Calculated properties

1. Pt2S2Se4Sn (space group Cm): BEEF-vdW (remark: doubtful: it relaxed to a cell whose proportions differ from the given one's by over 8%) mean atomic volume 25.3 A^3/atom
2. CGaTi2 (space group R3m): PET-OMat-S (machine-learned potential) mean atomic volume 13.9 A^3/atom
3. Cu2TaTi (space group P2/m): r2SCAN E_f 0.22 eV/atom
4. CoMo4Si (space group I422): r2SCAN ρλ along the c-axis 13.89 10⁻¹⁶ Ω m²
5. Au2Ti (space group I4/mmm): r2SCAN (remark: without LO-TO splitting) highest phonon wavenumber at q = 0 (without LO–TO splitting) 220 cm⁻¹
6. GeSiC (space group P-3m1): HSE12s mean atomic volume 14.6 A^3/atom
7. CaSrGe (space group F-43m): r2SCAN harmonic average of the effective mass of holes over crystal directions 0.629 m_e
8. TiCu2Al2 (space group I4/mmm): HSE06 magnetization M 0.19 Bohr magnetons per atom
9. Ag4Al (space group Immm), external pressure of 5 GPa: HSE06 computed bandgap 0.00 eV
10. RhW4 (space group I4/m), with the lattice vectors of W4Ag: HSE06 computed bandgap 0.00 eV
11. As2CaNi2Y (space group P-3m1): PBEsol electron-phonon resistivity at 300 K 18.0 uOhm cm
12. K2LaO4Y (space group P2/m), +2.25% shear, axes [010] and [001]: PBEsol lowest zone-center optical phonon frequency (negative if imaginary) 86.48 cm⁻¹, average electronic part of the relative permittivity 3.704, n_avg (long-wavelength limit, mean over directions) 1.925
13. AlLi2Se4Tl (space group I-4): PBEsol (remark: without LO-TO splitting) highest phonon wavenumber at q = 0 (without LO–TO splitting) 365 cm⁻¹
14. CuInSc (space group P63/mmc): PBEsol c33 102.7 GPa, c44 49.44 GPa, Drude ħω_p (rms average over x, y and z) 5.321 eV, ωp (basal plane) 4.366 eV, c-axis unscreened plasma energy 6.841 eV, ρ × λ (directional average) 9.626 10⁻¹⁶ Ω m²
15. Lu2SiSe (space group R-3m): r²SCAN-L mean atomic volume 23.1 A^3/atom
16. Pd3Zn (space group Pm-3m), biaxial ε∥ = +1.5%, (001) plane: PET-OMAD-S (machine-learned potential) mean atomic volume 14.2 A^3/atom